cubic AuPtSr₂ [#225]
functional: G₀W₀@r²SCAN
excited-electron lifetime at 2 eV from one-shot GW: 4.6 fs
single-shot GW inelastic MFP of excited electrons at 2 eV: 2.9 nm
single-shot GW inelastic MFP of excited electrons at 5 eV: 1.1 nm
quasihole lifetime at 2 eV from one-shot GW: 11.7 fs
G0W0 hole inelastic mean free path at 2 eV: 3.2 nm

Cu4Au5Al [P4/m], start: r²SCAN
functional: G₀W₀@r²SCAN
excited-electron lifetime at 2 eV from one-shot GW: 15.2 fs
single-shot GW inelastic MFP of excited electrons at 2 eV: 17.7 nm
quasihole lifetime at 2 eV from one-shot GW: 19.7 fs
G0W0 hole inelastic mean free path at 2 eV: 2.3 nm
single-shot GW inelastic MFP of excited electrons at 5 eV: 3.8 nm

MgHf3S6 [R-3]
functional: G₀W₀@r²SCAN
excited-electron lifetime at 2 eV from one-shot GW: 1.7 fs
single-shot GW inelastic MFP of excited electrons at 2 eV: 0.9 nm
single-shot GW inelastic MFP of excited electrons at 5 eV: 0.7 nm
quasihole lifetime at 2 eV from one-shot GW: 20.8 fs
G0W0 hole inelastic mean free path at 2 eV: 6.8 nm

rhombohedral In₄Sn₃ [#166], start: r²SCAN
functional: G₀W₀@r²SCAN
excited-electron lifetime at 2 eV from one-shot GW: 10.0 fs
single-shot GW inelastic MFP of excited electrons at 2 eV: 12.2 nm
quasihole lifetime at 2 eV from one-shot GW: 7.2 fs
G0W0 hole inelastic mean free path at 2 eV: 8.3 nm
single-shot GW inelastic MFP of excited electrons at 5 eV: 3.1 nm

tetragonal Cu₂GaIn₃ [#115]
functional: G₀W₀@r²SCAN
excited-electron lifetime at 2 eV from one-shot GW: 13.4 fs
single-shot GW inelastic MFP of excited electrons at 2 eV: 16.8 nm
single-shot GW inelastic MFP of excited electrons at 5 eV: 4.1 nm
quasihole lifetime at 2 eV from one-shot GW: 11.3 fs
G0W0 hole inelastic mean free path at 2 eV: 10.8 nm

tetragonal AlSi₂ [#141]
functional: G₀W₀@r²SCAN
excited-electron lifetime at 2 eV from one-shot GW: 9.8 fs
single-shot GW inelastic MFP of excited electrons at 2 eV: 5.7 nm
single-shot GW inelastic MFP of excited electrons at 5 eV: 1.9 nm
quasihole lifetime at 2 eV from one-shot GW: 3.9 fs
G0W0 hole inelastic mean free path at 2 eV: 2.2 nm

CdI2-type IrTe₂
functional: G₀W₀@r²SCAN
excited-electron lifetime at 2 eV from one-shot GW: 13.2 fs
single-shot GW inelastic MFP of excited electrons at 2 eV: 7.5 nm
single-shot GW inelastic MFP of excited electrons at 5 eV: 2.0 nm
quasihole lifetime at 2 eV from one-shot GW: 3.5 fs
G0W0 hole inelastic mean free path at 2 eV: 1.0 nm

cubic GeTc [#198]
functional: G₀W₀@r²SCAN
excited-electron lifetime at 2 eV from one-shot GW: 5.1 fs
single-shot GW inelastic MFP of excited electrons at 2 eV: 1.3 nm
single-shot GW inelastic MFP of excited electrons at 5 eV: 0.8 nm
quasihole lifetime at 2 eV from one-shot GW: 3.9 fs
G0W0 hole inelastic mean free path at 2 eV: 1.0 nm

monoclinic AlGa₃ [#8]
functional: G₀W₀@r²SCAN
excited-electron lifetime at 2 eV from one-shot GW: 16.0 fs
single-shot GW inelastic MFP of excited electrons at 2 eV: 18.4 nm
single-shot GW inelastic MFP of excited electrons at 5 eV: 3.0 nm
quasihole lifetime at 2 eV from one-shot GW: 12.9 fs
G0W0 hole inelastic mean free path at 2 eV: 13.2 nm

hexagonal Ba₃N [#193], start: r²SCAN
functional: G₀W₀@r²SCAN
excited-electron lifetime at 2 eV from one-shot GW: 1.9 fs
single-shot GW inelastic MFP of excited electrons at 2 eV: 0.5 nm
quasihole lifetime at 2 eV from one-shot GW: 6.8 fs
G0W0 hole inelastic mean free path at 2 eV: 0.6 nm
single-shot GW inelastic MFP of excited electrons at 5 eV: 0.2 nm

trigonal BiCa₃Te₂ [#164], start: r²SCAN
functional: G₀W₀@r²SCAN
excited-electron lifetime at 2 eV from one-shot GW: 20.1 fs
single-shot GW inelastic MFP of excited electrons at 2 eV: 11.1 nm
quasihole lifetime at 2 eV from one-shot GW: 5.1 fs
G0W0 hole inelastic mean free path at 2 eV: 1.4 nm
single-shot GW inelastic MFP of excited electrons at 5 eV: 1.3 nm

MgAu2Ga [P63/mmc]
functional: G₀W₀@r²SCAN
excited-electron lifetime at 2 eV from one-shot GW: 16.0 fs
single-shot GW inelastic MFP of excited electrons at 2 eV: 13.4 nm
single-shot GW inelastic MFP of excited electrons at 5 eV: 3.2 nm
quasihole lifetime at 2 eV from one-shot GW: 12.2 fs
G0W0 hole inelastic mean free path at 2 eV: 10.7 nm